0.25 ML O(hcp)/Ru(0001)-(2×2), surface Ru atom (bonded to O and 9 Ru, and to S of the adsorbate; 1.1 Å below the adsorbate-free surface's top heavy atom; one of 2 alike) beside intact adsorbed SF4, θ = 0.99 nm⁻²
functional: RPBE ΔSCF on r2SCAN+rVV10 geometries
remark: its lab check passed, but had no case like this; at best metastable, as a reacted form is lower; a bond of the surface opens
core-level Ru 3d5/2 binding energy (from the Fermi level, calibrated to one measured line): 279.98 eV
core-level Ru 3d5/2 binding-energy shift (relative to the substrate's own line): -0.02 eV

clean Si0.5Ge0.5(100)-p(2×2) with buckled dimers, Ru atom (bonded to H and 6 C, and to 2 Si and Ge of the surface) of intact adsorbed Ru(EtCp)2, θ = 0.82 nm⁻²
functional: HSE06 ΔSCF on r2SCAN+rVV10 geometries
remark: its lab check passed, but had no case like this; one random arrangement of the alloy; partly dissociated, with a bond stretched by over 18%; its calibration, in a metal, may not carry over; less sure for a transition metal in a compound
core-level Ru 3d5/2 binding energy (from the vacuum level of the adsorbate-free surface, calibrated to one measured line): 285.33 eV